Simulation summary

[DFT-r2SCAN] Zr8Mn in I4/mmm: bare Drude plasma energy = 3.48 eV, lowest of the three principal unscreened plasma energies = 3.39 eV, lowest plasmon frequency = 16.17 eV, negative of the ratio of the real to the imaginary part of the permittivity at 633 nm = 0.27, solar absorptance of an opaque sample = 36 %, visible light transmittance of a 10 nm film = 24 %
[DFT-r2SCAN] Ga4Pt2YCa in Amm2, no. 38: worst-axis ρ_0λ = 21.7 ×10⁻¹⁶ Ω m²